First-principles data

At the r2SCAN+D3(BJ)-ATM level, a neutral Mg vacancy in Mg2VRh5B2 (space group P4/mbm) (40-atom supercell) shows a density of states within about 0.4 eV of the Fermi level of 0.359 states/eV per atom, a spin polarisation near the Fermi level of 16.75 %, a net spin moment of the cell of 0.997 μB and a largest spin moment on one atom of 0.320 μB.
According to HSE06, Hf3ZrTi2N6 (space group P1) has a density of states within about 0.4 eV of the Fermi level of 0.297 states/eV per atom.